First-principles data

## CHCN adsorbed on Cu(111)
rev-vdW-DF2 results
shortest C–Cu bond length between adsorbate and surface: 2.02 Å
shortest N–Cu bond length between adsorbate and surface: 2.08 Å
intra-adsorbate C–H bond length: 1.09 Å
r(C–C) within the adsorbate: 1.37 Å
intra-adsorbate C–N bond length: 1.23 Å